Relaxed structures from a DFT study of the aqueous equilibrium [TaO(OH)4(H2O)]⁻ + C3H6O3 ⇌ [Ta(C3H4O3)(OH)4]⁻ + 2 H2O; ligand, in any protonation state: L-lactate

They can include metastable forms and fragments. Learned potentials proposed many of the starting structures.

A dissolved species (3 C, 8 H, 7 O and 1 Ta atoms, charge -1, singlet), relaxed in B3LYP-D4 in a continuum of water:
19
pbc="F F F"
Ta -1.259 -0.173 0.51
O 0.643 0.128 0.905
C 1.563 0.758 0.044
C 2.723 -0.169 -0.316
C 0.794 1.225 -1.201
O -0.461 0.905 -1.19
O 1.346 1.848 -2.113
H 1.959 1.666 0.535
H 3.439 0.351 -0.969
H 3.248 -0.479 0.599
H 2.353 -1.067 -0.836
O -0.91 -1.885 -0.421
O -1.918 1.479 1.353
O -1.639 -1.133 2.188
O -2.979 -0.116 -0.499
H -1.59 -2.446 -0.82
H -2.815 1.836 1.294
H -1.424 -2.076 2.235
H -3.074 -0.652 -1.299

A dissolved species (3 C, 6 H, 6 O and 1 Ta atoms, charge -1, singlet), relaxed in B3LYP-D4 in a continuum of water:
16
pbc="F F F"
Ta 1.647 0.591 -0.551
O -0.138 1.032 0.201
C -0.893 0.157 1.006
C -2.268 -0.122 0.403
C -0.084 -1.132 1.193
O -0.479 -2.07 1.886
O 1.049 -1.131 0.551
H -1.02 0.598 2.013
H -2.85 -0.787 1.059
H -2.166 -0.597 -0.586
H -2.82 0.823 0.287
O 1.445 1.907 -1.992
O 2.638 -0.754 -1.595
O 2.854 1.359 0.499
H 0.769 1.787 -2.676
H 2.318 -1.662 -1.697

A dissolved species (3 C, 8 H, 7 O and 1 Ta atoms, charge -1, singlet), relaxed in B3LYP-D4 in a continuum of water:
19
pbc="F F F"
Ta -1.163 0.286 1.522
O 0.653 -0.588 0.186
C 1.072 0.18 -0.953
C 0.696 -0.497 -2.266
C 0.425 1.564 -0.83
O -0.481 1.705 0.078
O 0.776 2.465 -1.596
H 2.164 0.322 -0.901
H -0.396 -0.595 -2.362
H 1.151 -1.499 -2.309
H 1.077 0.092 -3.112
O -2.426 1.265 2.307
O -1.182 -1.473 2.452
O 0.385 0.883 2.628
O -2.252 -0.525 0.067
H 0.739 -1.539 0.014
H -0.676 -1.539 3.275
H 1.273 0.563 2.415
H -1.836 -1.071 -0.616

A dissolved species (3 C, 10 H, 8 O and 1 Ta atoms, charge -1, singlet), relaxed in B3LYP-D4 in a continuum of water:
22
pbc="F F F"
Ta -0.373 2.065 0.08
O 1.012 -1.143 -0.678
C -0.206 -1.856 -0.816
C -0.178 -3.048 0.138
C -1.466 -0.999 -0.58
O -1.336 0.225 -0.2
O -2.57 -1.524 -0.767
H -0.303 -2.225 -1.854
H -0.121 -2.704 1.183
H 0.705 -3.668 -0.078
H -1.077 -3.666 0.016
O -1.23 2.106 1.877
O 1.095 0.583 1.361
O 0.699 1.328 -1.514
O 1.094 3.313 0.489
O -1.511 3.15 -0.74
H 0.965 -0.283 -1.183
H -0.862 1.536 2.567
H 1.193 -0.206 0.767
H 1.991 0.929 1.496
H 1.47 1.849 -1.779
H 1.008 4.238 0.215

A dissolved species (3 C, 8 H, 7 O and 1 Ta atoms, charge -1, singlet), relaxed in B3LYP-D4 in a continuum of water:
19
pbc="F F F"
Ta 0.211 0.998 -0.912
O -0.778 -0.644 -0.474
C -1.058 -1.101 0.829
C -0.471 -2.489 1.076
C -0.509 -0.061 1.818
O -0.642 -0.187 3.039
O 0.088 0.936 1.248
H -2.154 -1.135 0.976
H -0.892 -3.204 0.353
H 0.624 -2.472 0.964
H -0.719 -2.834 2.091
O 1.975 0.103 -0.834
O -1.367 2.165 -1.056
O 1.201 2.706 -0.615
O 0.14 0.731 -2.863
H 2.823 0.54 -0.992
H -1.364 3.129 -1.13
H 2.095 2.671 -0.245
H 0.797 0.148 -3.271

A dissolved species (3 C, 6 H, 6 O and 1 Ta atoms, charge -1, singlet), relaxed in B3LYP-D4 in a continuum of water:
16
pbc="F F F"
Ta -1.436 0.091 1.018
O -0.348 0.781 -0.503
C 0.472 -0.03 -1.312
C 1.916 0.466 -1.335
C 0.373 -1.471 -0.797
O -0.399 -1.599 0.242
O 0.973 -2.407 -1.328
H 0.076 -0.039 -2.346
H 2.529 -0.164 -1.996
H 2.348 0.443 -0.321
H 1.948 1.499 -1.71
O -3.09 -0.248 0.478
O -1.64 1.905 1.732
O -1.085 -0.828 2.729
H -0.866 2.403 2.038
H -1.771 -0.801 3.413

A dissolved species (3 C, 10 H, 8 O and 1 Ta atoms, charge -1, singlet), relaxed in B3LYP-D4 in a continuum of water:
22
pbc="F F F"
Ta -0.041 1.981 0.671
O -0.872 -2.865 -2.122
C -0.611 -2.281 -0.851
C 0.682 -2.836 -0.258
C -0.569 -0.756 -0.981
O -0.372 -0.109 0.105
O -0.73 -0.247 -2.108
H -1.451 -2.51 -0.169
H 1.547 -2.555 -0.878
H 0.835 -2.454 0.762
H 0.622 -3.934 -0.21
O -1.91 2.091 1.281
O 1.885 1.682 0.317
O 0.294 1.155 2.471
O 0.226 3.877 1.075
O -0.425 2.292 -1.22
H -0.983 -2.122 -2.745
H -2.238 1.805 2.146
H 2.53 1.399 0.98
H 1.072 0.601 2.626
H 1.085 4.285 0.893
H -0.578 1.5 -1.785

A dissolved species (3 C, 8 H, 7 O and 1 Ta atoms, charge -1, singlet), relaxed in B3LYP-D4 in a continuum of water:
19
pbc="F F F"
Ta -0.33 1.267 -0.321
O 0.579 0.039 0.917
C 0.984 -1.274 0.608
C 0.366 -2.293 1.562
C 0.606 -1.55 -0.856
O 0.865 -2.625 -1.405
O 0.008 -0.559 -1.436
H 2.087 -1.339 0.669
H 0.716 -3.307 1.318
H 0.664 -2.062 2.596
H -0.733 -2.269 1.495
O -0.481 2.739 0.98
O -1.15 1.934 -2.016
O 1.323 2.048 -1.059
O -2.14 0.674 0.189
H 0.256 3.362 1.06
H -2.022 1.608 -2.278
H 1.375 2.647 -1.817
H -2.975 0.959 -0.207

A dissolved species with 12 outer waters (3 C, 32 H, 19 O and 1 Ta atoms, charge -1, singlet), relaxed in B3LYP-D4 in a continuum of water:
55
pbc="F F F"
Ta -0.698 0.047 -0.33
O 1.158 0.517 0.168
C 2.128 1.036 -0.715
C 3.423 0.231 -0.669
C 1.5 1.075 -2.112
O 0.266 0.673 -2.147
O 2.118 1.463 -3.107
H 2.34 2.086 -0.44
H 4.166 0.663 -1.354
H 3.833 0.256 0.351
H 3.238 -0.815 -0.954
O -0.162 -1.882 -0.728
O -1.466 1.781 0.047
O -1.196 -0.544 1.485
O -2.274 -0.322 -1.464
H -0.807 -2.437 -1.195
H -2.374 2.01 0.381
H -0.888 -1.411 1.802
H -2.286 -1.099 -2.071
O 1.886 0.599 2.844
H 1.641 0.56 1.892
H 1.657 -0.292 3.199
O 0.059 2.42 3.798
H 0.719 1.742 3.507
H -0.81 1.97 3.708
O 1.202 -1.907 3.825
H 0.439 -1.808 4.415
H 0.852 -2.386 3.036
O 1.844 -2.523 -2.5
H 1.859 -3.491 -2.53
H 1.2 -2.301 -1.784
O 0.084 -1.275 -4.256
H 0.784 -1.784 -3.783
H 0.014 -0.465 -3.714
O -2.009 -2.547 -3.045
H -2.729 -2.784 -3.649
H -1.298 -2.151 -3.612
O 0.065 3.756 1.324
H 0.089 3.367 2.228
H -0.434 3.087 0.808
O -2.37 1.071 3.291
H -2.754 0.551 4.012
H -1.953 0.41 2.676
O -3.879 2.158 1.195
H -3.51 1.792 2.03
H -4.288 1.386 0.736
O -4.732 0.02 -0.336
H -4.927 -0.785 0.166
H -3.847 -0.145 -0.754
O 0.334 -3.213 1.574
H 0.195 -2.788 0.687
H -0.334 -3.912 1.637
O 4.373 3.08 -2.938
H 4.957 2.792 -3.654
H 3.605 2.465 -2.981

A dissolved species with 12 outer waters (3 C, 32 H, 19 O and 1 Ta atoms, charge -1, singlet), relaxed in B3LYP-D4 in a continuum of water:
55
pbc="F F F"
Ta -0.952 -0.143 0.141
O 0.902 0.378 0.598
C 1.845 0.887 -0.323
C 3.213 0.238 -0.155
C 1.247 0.709 -1.722
O 0.032 0.29 -1.732
O 1.888 0.974 -2.754
H 1.938 1.98 -0.172
H 3.919 0.645 -0.892
H 3.602 0.451 0.851
H 3.145 -0.851 -0.289
O -0.489 -2.081 -0.181
O -1.657 1.674 0.312
O -1.46 -0.584 1.981
O -2.543 -0.481 -0.992
H -1.07 -2.602 -0.771
H -2.495 1.98 -0.094
H -1.101 -1.414 2.361
H -2.55 -1.269 -1.58
O -2.543 3.682 3.463
H -1.711 3.725 2.942
H -2.574 2.74 3.73
O 1.734 -0.706 2.991
H 1.525 -0.323 2.108
H 1.209 -1.529 3.002
O -0.131 3.31 2.004
H 0.19 2.681 2.69
H -0.622 2.749 1.364
O 4.056 2.701 -2.84
H 3.317 2.058 -2.746
H 4.611 2.546 -2.062
O -2.223 0.946 4.073
H -2.684 0.386 4.714
H -2.034 0.365 3.291
O 0.553 -0.042 -4.954
H 1.17 -0.047 -5.701
H 1.053 0.372 -4.21
O -2.101 -2.832 -2.364
H -2.686 -3.542 -2.666
H -1.37 -2.759 -3.036
O 1.7 -2.674 -1.729
H 2.014 -3.549 -1.456
H 0.984 -2.446 -1.086
O 0.065 -2.602 -3.967
H 0.717 -2.669 -3.23
H 0.212 -1.704 -4.346
O 0.529 1.567 4.127
H 0.943 0.735 3.804
H -0.415 1.334 4.264
O 0.01 -2.937 2.381
H -0.115 -2.86 1.404
H -0.339 -3.804 2.633
O -4.011 1.783 -1.223
H -3.621 0.873 -1.245
H -4.828 1.693 -0.71
